formula	case	method	remark	result
elementary step SiH₃Cl* → SiH₃* + Cl* on TaSi₂(10-12) (Si termination) with N(CH₃)₂ pre-adsorbed at 3.9 per nm²	1.53 nm² cell	rev-vdW-DF2	this method missed its lab check on clean surfaces' barriers; the layer rearranges into a higher form than its reference, and a lower one may exist	apparent activation barrier, referenced to the gas-phase reactant 0.64 eV
the reaction Al(N(CH3)2)3* → Al(N(CH3)2)2* + N(CH3)2* on Al-terminated RuAl(100) precovered with 3.1 N(CH3)2 per nm²	1.61 nm² cell	RPBE//rev-vdW-DF2	the layer rearranges into a higher form than its reference, and a lower one may exist; the search may have missed a lower arrangement of the layer; any barrier to entering the layer is left out	apparent activation barrier, referenced to the gas-phase reactant 1.59 eV
decomposition of surface-bound Pt(CH₂CHCH₂)₂ to surface-bound Pt(CH₂CHCH₂)(CH₂CHCH) and H on Si-terminated PtSi(011) (b < a < c) bearing an I precoverage of 5.7 per nm²	1.58 nm² cell	r2SCAN+rVV10//rev-vdW-DF2	the same calculation in rev-vdW-DF2 missed its lab check on clean surfaces' barriers; only an estimate, as no saddle converged	apparent activation barrier, referenced to the gas-phase reactant 0.22 eV; transition-state energy relative to that on the clean surface, both referenced to the gas phase 3.67 eV
dissociation of adsorbed MoOCl₄ into adsorbed MoOCl₃ and Cl on O-precovered Mo(321) (10.8 O atoms per nm²)	1.11 nm² cell	RPBE//rev-vdW-DF2	the barrier may be too high, as the path starts above the reactants' lowest state; the layer rearranges into a higher form than its reference, and a lower one may exist; any barrier to entering the layer is left out	apparent activation barrier, referenced to the gas-phase reactant -0.22 eV
CpRu(CO)2Et* → CpRu(CO)2(CHCH3)* + H* on Ru(0001) with 5.0 C₂H₅ per nm² preadsorbed	1.59 nm² cell	r2SCAN+rVV10//rev-vdW-DF2	the same calculation in rev-vdW-DF2 missed its lab check on clean surfaces' barriers; the layer rearranges into a higher form than its reference, and a lower one may exist; the search may have missed a lower arrangement of the layer; any barrier to entering the layer is left out	apparent activation barrier, referenced to the gas-phase reactant -1.05 eV
the reaction Nb(CH3)3Cl2* → Nb(CH3)2Cl2* + CH3* on Si-terminated NbSi2(10-12) precovered with 6.5 CH3 per nm²	1.53 nm² cell	rev-vdW-DF2	this method missed its lab check on clean surfaces' barriers; the barrier may be far too high, as the path may not begin at the reactant's lowest pose; the saddle has no imaginary mode on a rigid slab; the surface itself rearranges; the layer rearranges into a higher form than its reference, and a lower one may exist; may include a further rebuilding of the surface	apparent activation barrier, referenced to the gas-phase reactant 0.96 eV
reaction Ni(iPr-amd)2* → Ni(CH3CH(CH3)NC(CH2)NCH(CH3)CH3)(iPr-amd)* + H* on Ni/Si-terminated NiSi(111) precovered with 1.3 N(CH3)2 per nm²	1.54 nm² cell, iPr-amd: N,N'-diisopropylacetamidinate	optB88-vdW//rev-vdW-DF2	the same calculation in rev-vdW-DF2 missed its lab check on clean surfaces' barriers	apparent activation barrier, referenced to the gas-phase reactant -2.07 eV; transition-state energy relative to that on the clean surface, both referenced to the gas phase 0.52 eV
surface reaction SiCl₃I_ads → SiCl₃_ads + I_ads on C54-type TiSi₂(131) terminated by both Si and Ti atoms (axis convention a < b < c)	-	RPBE//rev-vdW-DF2	it probably has a faster way to split	apparent activation barrier, referenced to the gas-phase reactant -0.72 eV
transfer of one hydrogen atom from CH₃CH₂OH* to the surface, leaving CH₂CH₂OH*, on Ir(111) initially covered with 1.9 Cp rings/nm²	1.61 nm² cell	rev-vdW-DF2	this method missed its lab check on clean surfaces' barriers; the layer has a lower arrangement that the search missed; any barrier to entering the layer is left out	apparent activation barrier, referenced to the gas-phase reactant 0.15 eV
the reaction Ni(CH2CHCH2)(Cp)* → Ni(cyclo[CCHCHCHCH])(CH2CHCH2)* + H* on Si-terminated NiSi2(111) precovered with 5.2 CH2CHCH2 per nm²	1.15 nm² cell	RPBE//rev-vdW-DF2	the layer has a lower arrangement that the search missed; the saddle has no imaginary mode on a rigid slab; the surface itself rearranges; counts from the reactant's rearranged layer; the search may have missed a lower arrangement of the layer; a lower path may have been missed	apparent activation barrier, referenced to the gas-phase reactant 3.39 eV
dissociation of adsorbed MoBr₄ into adsorbed MoBr₃ and Br on the H-covered, Si-terminated Mo₃Si(110) surface (14.8 H nm⁻²)	1.35 nm² cell	r2SCAN+rVV10//rev-vdW-DF2	the same calculation in rev-vdW-DF2 missed its lab check on clean surfaces' barriers; the layer rearranges into a higher form than its reference, and a lower one may exist	apparent activation barrier, referenced to the gas-phase reactant -2.75 eV; transition-state energy relative to that on the clean surface, both referenced to the gas phase 0.40 eV
the reaction SiH2I2* → SiH2I* + I* on Si-terminated CoSi2(111) precovered with 3.4 acac per nm²	1.49 nm² cell, acac: acetylacetonate	optB88-vdW//rev-vdW-DF2	the same calculation in rev-vdW-DF2 missed its lab check on clean surfaces' barriers; the layer has a lower arrangement that the search missed; the surface itself rearranges; counts from the reactant's rearranged layer; the top may be too high, as its layer is in a higher form than the reactant's; the barrier may be too low, as DFT didn't follow the whole path; a lower path may have been missed	apparent activation barrier, referenced to the gas-phase reactant -0.07 eV
the reaction CoH(PF3)4* → Co(PF3)4* + H* on Co/Si-terminated CoSi(100) precovered with 20.5 Co per nm²	1.56 nm² cell	RPBE//rev-vdW-DF2	-	apparent activation barrier, referenced to the gas-phase reactant 1.14 eV
the reaction Cu(Me-amd)* → Cu* + Me-amd* on Al-terminated θ-CuAl2(001) precovered with 21.9 Cu per nm²	1.46 nm² cell, Me-amd: N,N'-dimethylacetamidinate	optB88-vdW//rev-vdW-DF2	the same calculation in rev-vdW-DF2 missed its lab check on clean surfaces' barriers; the layer has a lower arrangement that the search missed; the barrier may be too high, as the path starts above the reactants' lowest state; the surface itself rearranges; counts from the reactant's rearranged layer; the top may be too high, as its layer is in a higher form than the reactant's; the layer is metastable	apparent activation barrier, referenced to the gas-phase reactant -3.73 eV
reaction HCOOH* → HCO* + OH* on Rh(211) precovered with 1.7 (MeCp) per nm²	1.78 nm² cell	r2SCAN+rVV10//rev-vdW-DF2	the same calculation in rev-vdW-DF2 missed its lab check on clean surfaces' barriers; the layer has a lower arrangement that the search missed; any barrier to entering the layer is left out; the slab's lower magnetic state isn't used	apparent activation barrier, referenced to the gas-phase reactant -0.65 eV
the reaction Ni(CH2CHCH2)(Cp)* → Ni(Cp)* + CH2CHCH2* on Ni-terminated δ-Ni2Si(100) (axes b < a < c) precovered with 3.8 Cl per nm²	1.05 nm² cell	r2SCAN+rVV10//rev-vdW-DF2	the same calculation in rev-vdW-DF2 missed its lab check on clean surfaces' barriers; the barrier may be too high, as the path starts above the reactants' lowest state; the layer rearranges into a higher form than its reference, and a lower one may exist	apparent activation barrier, referenced to the gas-phase reactant -2.08 eV